BaIr in P6₃/mmc, No. 194 / HSE12s / electronic density of states near the Fermi level (within about 0.2 eV): 1.155 states/eV per atom
VTlF2, (11-20) film, about 10 Å thick (on the ordered crystal's own axes), with In for the outermost Tl / WC / electronic density of states near the Fermi level (within about 0.2 eV): 0.372 states/eV per atom / spin polarization P close to the Fermi level: 49.35 % / largest atomic spin magnetic moment: 2.936 μB
(110)-oriented Hf₂NiAg₃ surface in P4mm, No. 99, film 4.8 angstroms in thickness / AM05 / electronic density of states near the Fermi level (within about 0.2 eV): 0.732 states/eV per atom / largest atomic spin magnetic moment: 0.000 μB
(110)-oriented VPdAu surface in I4mm, No. 107, film 3.9 angstroms in thickness / HSE06 hybrid DFT / electronic density of states near the Fermi level (within about 0.2 eV): 0.333 states/eV per atom / spin polarization P close to the Fermi level: 19.13 %
Fe4PtNi in Pmmm, (110) surface, 8.3 Å film / r2SCAN meta-GGA / electronic density of states near the Fermi level (within about 0.2 eV): 0.778 states/eV per atom / spin polarization P close to the Fermi level: -63.20 % / largest atomic spin magnetic moment: 3.248 μB
(100)-oriented Fe₅Rh surface in C2/m, No. 12, film 17.2 angstroms in thickness / HSE06 hybrid DFT / electronic density of states near the Fermi level (within about 0.2 eV): 0.372 states/eV per atom / spin polarization P close to the Fermi level: -44.13 % / largest atomic spin magnetic moment: 3.401 μB
TiNbWAl in P4mm / DFT (PBEsol) / electronic density of states near the Fermi level (within about 0.2 eV): 0.559 states/eV per atom / Fermi velocity averaged over the Fermi surface: 2.741 10⁵ m/s / isotropic shear modulus μ (Hill approximation): 75.92 GPa / Hill-averaged Young's modulus: 198.3 GPa / C11: 273.5 GPa / C12: 136.3 GPa
(11-20)-oriented In₃Te₂ surface in R-3m, No. 166, film 8.6 angstroms in thickness / DFT (PBEsol) / electronic density of states near the Fermi level (within about 0.2 eV): 0.386 states/eV per atom